First-principles data

Within PBEsol, a Ti-for-vanadium substitution (Ti(V)) in VPt3 in Pm-3m (dopant: Ti, 25%) is found to have an a of 3.874 Å, a mean dopant-site bond length (CN = 12) of 2.743 Å and a volume change per atom of 0.676 %.
Within PBE, In substituting for Bi in Sr4Bi3 in I-43d (8.33% In) (remark: doubtful: the cells may differ in a second way, such as a distortion that only some of them made, so their differences needn't come from the stated change) is found to have an a of 10.26 Å, a mean dopant-site bond length (CN = 8) of 3.666 Å and a volume change per atom of 1.365 %.
A Nb-for-W substitution (Nb(W)) in ordered W0.5Mo0.5O3 in P4cc (substituted fraction x = 1/4) was studied in PBEsol, where its a equals 5.323 Å, its lattice parameter c equals 7.953 Å, its mean dopant-site bond length (CN = 5) equals 1.926 Å and its volume change per atom equals 4.560 %.
Within PBE, a substitutional Pt atom (Pt(Ag)) in face-centered cubic Ag (substituted fraction x = 1/27) is found to have an a of 4.135 Å, a mean dopant-site bond length (CN = 12) of 2.907 Å and a volume change per atom of -0.819 %.
ordered Ga0.25Al0.75N in Cm was studied in PBE, where its a equals 11.53 Å, its lattice constant b equals 3.150 Å and its lattice parameter c equals 10.91 Å.
Cu2CdGeTe4 in C2 (+0.75% biaxial strain in the (110) plane) was studied in PBE, where its a equals 8.692 Å, its lattice constant b equals 12.50 Å and its lattice parameter c equals 6.186 Å.
ordered Mg0.5Cd0.5Te in P3m1 was studied in LDA, where its a equals 4.528 Å, its lattice parameter c equals 7.393 Å, its mass density equals 4.956 g/cm3, its nearest-neighbor distance averaged over all atoms equals 2.768 Å and its shortest interatomic distance equals 2.759 Å.
Pt3NiAl6 in P3m1 was studied in PBEsol, where its a equals 4.156 Å, its lattice parameter c equals 10.24 Å, its mass density equals 8.736 g/cm3, its nearest-neighbor distance averaged over all atoms equals 2.493 Å and its shortest interatomic distance equals 2.428 Å.
NaCl-type TlI was studied in PBE, where its a equals 7.112 Å.
Within r2SCAN, a F-for-O substitution (F(O)) (next to 1 Sc and 2 Ta) in ScTaO4 in I-4m2 (dopant: F, 12.5%) is found to have an a of 4.000 Å, a lattice parameter c of 10.16 Å, a mean dopant-site bond length (CN = 3) of 2.213 Å and a volume change per atom of 2.247 %.
ordered HgS0.5Se0.5 in P3m1 (-3% biaxial strain in the (0001) plane) was studied in PBE, where its a equals 4.206 Å and its lattice parameter c equals 7.283 Å.
Within PBEsol, Ge substituting for Al (site 1 of 3) in NiAl5 in C2/m (under +4.5% of biaxial strain in the (001) plane ({111} on the underlying cubic axes), 3.33% Ge) is found to have an a of 4.927 Å, a lattice constant b of 8.696 Å, a lattice parameter c of 4.579 Å, a mean dopant-site bond length (CN = 12) of 2.842 Å and a volume change per atom of -0.248 %.
An Al-for-Ga substitution (Al(Ga)) (site 2 of 8) in ordered GaSe0.875S0.125 in Cm (substituted fraction x = 1/16) was studied in PBE+D3(BJ), where its a equals 32.33 Å, its lattice constant b equals 3.748 Å, its lattice parameter c equals 6.490 Å, its mean dopant-site bond length (CN = 4) equals 2.398 Å and its volume change per atom equals 0.009 %.
Within PBEsol, a vanadium-for-Ti substitution in ordered Zr0.2Ti0.8N in I4/m (substituted fraction x = 1/16) is found to have an a of 6.767 Å, a lattice parameter c of 4.285 Å, a mean dopant-site bond length (CN = 6) of 2.130 Å and a volume change per atom of -0.385 %.
Within r2SCAN, Bi substituting for Te in Cd3Se2Te in P-3m1 (1 in 4) is found to have an a of 4.077 Å, a lattice parameter c of 10.34 Å, a mean dopant-site bond length (CN = 6) of 3.074 Å and a volume change per atom of 0.409 %.
Within PBEsol, ZrNi4As2 in P4_2/mnm is found to have an a of 6.991 Å, a lattice parameter c of 3.711 Å, a mass density of 8.714 g/cm3, a nearest-neighbor distance averaged over all atoms of 2.394 Å and a shortest interatomic distance of 2.326 Å.
Within r2SCAN, a substitutional As atom (As(Si)) in Si in Ia-3 (substituted fraction x = 1/32) is found to have an a of 6.645 Å, a mean dopant-site bond length (CN = 4) of 2.443 Å and a volume change per atom of 0.093 %.
Within PBE, Ni3Cu2Al5 in P4/mmm is found to have an a of 2.906 Å, a lattice parameter c of 14.88 Å, a mass density of 5.789 g/cm3, a nearest-neighbor distance averaged over all atoms of 2.516 Å and a shortest interatomic distance of 2.489 Å.
Within PBEsol, ordered Ga0.5Al0.5P0.5Sb0.5 in R3m is found to have an a of 4.098 Å and a lattice parameter c of 40.33 Å.
Within PBE, a N-for-C substitution (N(C)) in MgC2 in I4/mmm (substituted fraction x = 1/16) is found to have an a of 3.605 Å, a lattice parameter c of 5.606 Å, a d_avg (doped site to nearest atom) of 1.201 Å and a volume change per atom of -2.610 %.
Ba substituting for Y in LaYO3 in P-3m1 (16.7% Ba) was studied in PBEsol, where its a equals 3.825 Å, its lattice parameter c equals 11.93 Å, its mean dopant-site bond length (CN = 4) equals 2.567 Å and its volume change per atom equals 3.487 %.
Within PBEsol, RbCd4As3 in C2/m is found to have an a of 7.747 Å, a lattice constant b of 4.475 Å, a lattice parameter c of 12.50 Å, a mass density of 5.953 g/cm3, a nearest-neighbor distance averaged over all atoms of 2.775 Å and an average distance d_avg from Rb to the 12 nearest atoms of 3.712 Å.
MgZnHgTe3 in Imm2 was studied in PBEsol, where its a equals 4.466 Å, its lattice constant b equals 4.485 Å, its lattice parameter c equals 19.07 Å, its mass density equals 5.853 g/cm3, its nearest-neighbor distance averaged over all atoms equals 2.718 Å and its shortest interatomic distance equals 2.654 Å.
Within PBEsol, CoNiCu in Imm2 is found to have an a of 2.468 Å, a lattice constant b of 3.525 Å, a lattice parameter c of 7.427 Å, a mass density of 9.311 g/cm3, a nearest-neighbor distance averaged over all atoms of 2.455 Å and a shortest interatomic distance of 2.455 Å.